Calculated properties

Crystal  Space group  Theory  Result
Hf3GeO8  P4/mmm, No. 123  DFT-PBE  unit-cell parameter a 3.570 Å; c 10.09 Å; density 9.503 g/cm³; average nearest-neighbor distance 2.179 Å
RbMn3NbO9  Pmn2_1, No. 31  PBE+U  unit-cell parameter a 3.878 Å; b 6.272 Å; c 14.85 Å